First-principles data

crystal; space group; case; theory; remark; result
bytízite (Cu3SbSe3); -; point defect N_Se, 4c lattice site at (0.01, 0.25, 0.36) in reduced coordinates; HSE; -; "(0/-) acceptor level above the valence band 0.03 eV; (0/-) acceptor level below the conduction band 1.29 eV"
TbErAg2Se4; Cmm2; Mg on Er's site; r²SCAN with HSE06 band edges; 4f levels left out; "(0/-) acceptor level above the valence band 0.02 eV; (0/-) acceptor level below the conduction band 1.80 eV"
BaP10; Cmc21; C on P's site, site 4a at 0 0.45 0.94; r²SCAN with HSE06 band edges; -; photoluminescence linewidth at 300 K for recombination of a conduction-band electron with the defect in charge state 0 0.35 eV
BaSe2; I4/mmm; -; r²SCAN+rVV10; -; "nearest-neighbour Se–Se distance 2.40 Å; Ba–Se nearest-neighbor distance 3.35 Å"
NdNiAl4 (112); Cmcm; Al-terminated, with Ni beneath; r²SCAN; -; average surface stress (fxx + fyy)/2 (positive in tension) 1.3 N/m
EuSn3; Pm-3m; (110) surface, ending in half a plane of Sn over EuSn; r²SCAN; -; average surface stress (fxx + fyy)/2 (positive in tension) 0.3 N/m
SrCaSe2; P4/nmm; point defect H_i; HSE; -; "(+/-) transition level above the valence band 1.71 eV; (+/-) transition level below the conduction band 1.29 eV"
MnBr2; R-3m; -; r²SCAN+U+rVV10; -; "net magnetic moment of the monolayer 5 μB per formula unit; vertical distance between the top and bottom atoms of a layer 3.04 Å; strain ε of the layer when freed from the bulk 0.0 %; bulk interlayer spacing 6.26 Å; minimum interatomic separation between neighbouring layers 3.92 Å"
Zn4TeSe3; P-43m; Se vacancy; HSE; -; "(2+/0) transition level above the valence band 1.14 eV; (2+/0) transition level below the conduction band 0.98 eV; (0/2-) transition level above the valence band 1.88 eV; (0/2-) transition level below the conduction band 0.25 eV"
w-BN; P63mc; P on N's site, in the growth that favours it most; r²SCAN with HSE06 band edges; -; "defect formation energy at the valence band maximum (q = +2) 5.11 eV; defect formation energy at the valence band maximum (q = +1) 4.94 eV; defect formation energy at the valence band maximum (q = 0) 5.58 eV"
Mg2ZnN2; I4/mmm; point defect N_i; r²SCAN with HSE06 band edges; -; "0–0 transition energy for hole capture starting from charge state 0 0.73 eV; Franck–Condon shift for hole capture at charge 0 0.60 eV; mean phonon energy of the q → q + 1 hole-capture transition with q = 0 64 meV; classical hole capture barrier (q = 0) 0.01 eV"
C; Fd-3m; Al on C's site next to Ge on C's site; HSE; shallow levels aren't counted; "maximum stable defect charge q 1 e; most negative thermodynamically stable charge state -1 e"